{"formula": "magnesium zinc oxide (Mg₂ZnO₃)", "sg": "Immm", "case": "biaxial ε_∥ = +3%, (001) plane", "xc": "PBEsol", "static dielectric constant κ": 17}
{"formula": "anatase TiO2", "sg": "I41/amd", "xc": "PBEsol", "static dielectric constant κ": 49, "observed": "static permittivity 31 (anatase, average over directions)"}
{"formula": "K₂HF", "sg": "P4/mmm", "case": "biaxial ε_∥ = +2%, (110) plane", "xc": "PBEsol", "static dielectric constant κ": 8}
{"formula": "ZnAl₆SiN₈", "sg": "Pm", "case": "(010) plane strained biaxially by +1.5%, remaining dimensions unchanged", "xc": "PBE", "static dielectric constant κ": 10}
{"formula": "β-Si3N4", "sg": "P63/m", "case": "+1.2% biaxial strain in the (0001) plane", "xc": "PBEsol", "static dielectric constant κ": 8, "observed": "unstrained Si3N4 (P63/m): static permittivity 7.9 (ceramic, hot-pressed, at 10 GHz)"}
{"formula": "indium gallium aluminum phosphide (InGa₃AlP₅)", "sg": "R3m", "case": "biaxial ε_∥ = +2.25%, (0001) plane", "xc": "r2SCAN", "static dielectric constant κ": 12}
{"formula": "cesium zinc chloride (Cs₄ZnCl₆)", "sg": "Im3̄m", "case": "external pressure of 4.5 GPa", "xc": "PBEsol", "static dielectric constant κ": 5}
{"formula": "zinc-blende BeSe", "sg": "F4̄3m", "case": "uniaxial ε_[111] = -3.6%, ε_⊥ = 0", "xc": "PBEsol", "static dielectric constant κ": 8}